Computed values

- Fe₉Se₈ (Fm3̄m, cubic): SOGGA (remark: doubtful: it includes the strain energy of another functional's geometry) formation energy -0.21 eV per atom
- α-cristobalite germanium dioxide (P4₁2₁2, tetragonal), substitutional Ir impurity at the Ge site, 1 of 8 replaced: DFT-r2SCAN (remark: doubtful) substitution energy 5.45 eV
- InSeO3F (P-1), (001) surface, 13.0 Å film: DFT-PBEsol electron affinity 3.98 eV
- CuTe₂Se₂ (C2/c, monoclinic): DFT-r2SCAN calculated band gap 0.00 eV
- LaAuAsH (P3m1), (11-20) surface, 13.0 Å film: sX-LDA calculated smallest direct gap 0.820 eV
- low-temperature chromium triiodide, free-standing 2D crystal, number of layers: 2: HISS net magnetic moment 0.75 μB per atom
- Ba2SiTe4 (P21/m), Sr substituting for Ba (site 2 of 2), 1 in 8: PET-OMat-S (machine-learned potential) substitution energy 0.45 eV
- Cd₄Zn₂Se₃STe₂ (Cm, monoclinic): Stillinger-Weber (force field) bulk modulus 58 GPa